DFT results

r²SCAN gives an H atom (neighbours Ga at 1.67 Å (which has 3 O), Ga at 1.69 Å (3 O); nearest O at 2.78 and 2.79 Å) at an O vacancy holding one H (charge +1; as H on metal; the missing O was bonded to 3 Ga; nearest metals Ga at 1.7 Å, Ga at 1.8 Å, Ga at 2.6 Å, Ga at 3.3 Å and Ga at 3.4 Å) in Ga-Zn-O in the amorphous phase (Ga:Zn at. ratio 5:1) (remark: such values missed their lab check, which had only other elements; a learned potential made the glass; includes a lasting rearrangement of the glass) a ²H quadrupole coupling constant C_Q of 0.080 MHz and a quadrupole asymmetry parameter η of 0.28.

LAK on r2SCAN geometries gives an H atom (of a hydroxyl; nearest O at 0.973 and 1.92 Å; its O has In at 2.10 Å (which has 6 O), In at 2.20 Å (5 O), In at 2.32 Å (6 O)) at interstitial H (charge +1; as a hydroxyl; nearest metals Zn at 2.3 Å, In at 2.5 Å, In at 2.5 Å, In at 2.7 Å and In at 2.8 Å) in amorphous In-Zn oxide (In:Zn = 1:3) (remark: such values missed their lab check, which had only other elements; a learned potential made the glass) a ²H quadrupole coupling constant C_Q of 0.269 MHz and a quadrupole asymmetry parameter η of 0.08.

r²SCAN gives an H atom (of a hydroxyl; nearest O at 0.984 and 2.70 Å; its O has Zn at 2.04 Å (which has 5 O), Zn at 2.06 Å (4 O), In at 2.21 Å (5 O); H at 1.61 Å) at two interstitial H from a split H2 (charge 0; as one H on metal and a hydroxyl; the metals nearest to either H are Zn at 1.7 Å, In at 2.1 Å, Zn at 2.5 Å, Zn at 2.5 Å and In at 2.7 Å) in amorphous InGaZnO4 cooled from the melt at 270 K/ps (remark: such values missed their lab check, which had only other elements; a learned potential made the glass) a ²H quadrupole coupling constant C_Q of 0.243 MHz and a quadrupole asymmetry parameter η of 0.04.

LAK on r2SCAN geometries predicts that an H atom (of a hydroxyl; nearest O at 0.974 and 1.95 Å; its O has Zn at 2.06 Å (which has 5 O), Zn at 2.08 Å (4 O), Ga at 2.09 Å (5 O)) at interstitial H (charge -1; as a hydroxyl; nearest metals Zn at 2.5 Å, Ga at 2.6 Å, Ga at 2.6 Å, Zn at 2.7 Å and Zn at 2.9 Å) in Ga-Zn-O in the amorphous phase (Ga:Zn at. ratio 1:1) (remark: such values missed their lab check, which had only other elements; a learned potential made the glass; metals trap two of the electrons) has a ²H quadrupole coupling constant C_Q of 0.267 MHz and a quadrupole asymmetry parameter η of 0.06.